First-principles data

crystal & symmetry & theory & result \\
\hline
Sr₂CaNi₉ intermetallic & R3̄m & r2SCAN meta-GGA & site moments (Sr) -0.05 μB; site moments (Ca) -0.04 μB \\
Ba2PuO6 & C2/m & r2SCAN meta-GGA & site moments (Pu) 1.17 μB \\
VFe₅Al₂ intermetallic & I4/mmm & r2SCAN meta-GGA & site moments (V) -1.32 μB; site moments (Al) -0.09 μB \\
Sc₃ZrCo₈ intermetallic & R3m & r2SCAN meta-GGA & site moments (Zr) -0.44 μB \\
CaCu5-type ThFe₅ & - & r2SCAN meta-GGA & site moments (Th) -0.40 μB \\
Rb₂CmBr₆ & P3̄m1 & r2SCAN+rVV10 & site moments (Cm) 6.54 μB; site moments (Br) -0.11 μB \\
TiMnCoRh intermetallic & F4̄3m & r2SCAN meta-GGA & site moments (Ti) -0.39 μB; site moments (Mn) 3.73 μB; site moments (Co) 1.49 μB; site moments (Rh) 0.49 μB \\
Cs3La2NpTe6 & C2/m & r2SCAN+rVV10 & site moments (Np) 3.86 μB \\
Ag₃IrBr₂Cl₆ & C2/m & r2SCAN+rVV10 & site moments (Ir) 0.09 μB; site moments (Br) 0.05 μB \\
Sc₂Mn₃Ru intermetallic & C2/m & r2SCAN meta-GGA & site moments (Sc) -0.22 μB; site moments (Ru) 0.10 μB \\
Ba₂Bi₂CuZnF₁₄ & C2/c & r2SCAN+U & site moments (Cu) 0.80 μB \\
Rb2Ni3NpS6 & Fmmm & r2SCAN meta-GGA & site moments (Np) 2.93 μB \\
Na5CrCl8 & Cmmm & r2SCAN+U+rVV10 & site moments (Cr) 2.76 μB \\
copper manganese chromium oxide (Cu₂MnCr₃O₈) & R3̄m & r2SCAN+U & site moments (Cu) -0.40 μB; site moments (Mn) 2.96 μB; site moments (Cr) 2.43 μB \\
MgFeGa intermetallic & P4/nmm & r2SCAN meta-GGA & site moments (Mg) -0.05 μB; site moments (Fe) 2.59 μB; site moments (Ga) -0.10 μB \\
sodium zinc platinum oxide (Na₃Zn₂PtO₆) & C2/m & r2SCAN meta-GGA & site moments (Pt) 0.27 μB \\
NiCo5Se8 & F-43m & r2SCAN meta-GGA & site moments (Ni) -0.59 μB \\
Eu₃P₂S₈ & R3̄c & r2SCAN+rVV10 & site moments (Eu) 6.82 μB \\
thallium plutonium bromide (Tl₆PuBr₈) & P3̄1m & r2SCAN+U & site moments (Pu) 5.48 μB \\
sodium lithium ruthenium fluoride (NaLi₂RuF₆) & R3 & r2SCAN meta-GGA & site moments (Ru) 0.65 μB \\
Ta₂Co₃Ga intermetallic & P6₃/mmc & r2SCAN meta-GGA & site moments (Ta) 0.34 μB; site moments (Co) 1.87 μB; site moments (Ga) -0.03 μB \\
barium nickel cobalt chloride (BaNiCo₂Cl₈) & P3̄ & r2SCAN+U & site moments (Ni) -1.66 μB; site moments (Co) 2.57 μB \\
barium ytterbium niobium oxide (Ba₂YbNbO₆) & Fm3̄m & r2SCAN meta-GGA & site moments (Yb) 0.94 μB \\
Pt₂RhIn intermetallic & I4/mmm & r2SCAN meta-GGA & site moments (Pt) 0.28 μB; site moments (Rh) 0.86 μB \\
NiRuTeO₆ & P3̄1c & r2SCAN+U & site moments (Ni) 1.73 μB; site moments (Ru) -1.12 μB; site moments (O) -0.05 μB \\
CuCdF6 & R-3 & r2SCAN meta-GGA & site moments (Cu) 0.65 μB \\
Ca2ScTcO6 & P21/c & r2SCAN meta-GGA & site moments (Tc) 1.12 μB \\
sodium thallium molybdenum fluoride (Na₂TlMoF₆) & P2₁/c & r2SCAN+U & site moments (Mo) 1.72 μB \\
V₄Cr₃Pt intermetallic & P4/mmm & r2SCAN meta-GGA & site moments (V) 1.26 μB \\
uranium vanadium oxide (UV₂O₆) & P4₂/mnm & r2SCAN+U & site moments (U) 0.32 μB; site moments (V) 1.47 μB \\
lithium iridium fluoride (Li₃IrF₇) & Cm & r2SCAN meta-GGA & site moments (Ir) 0.51 μB \\
iron cobalt copper nitride (Fe₂CoCuN) & P4/mmm & r2SCAN meta-GGA & site moments (Fe) 2.55 μB; site moments (Co) 1.55 μB; site moments (Cu) 0.06 μB \\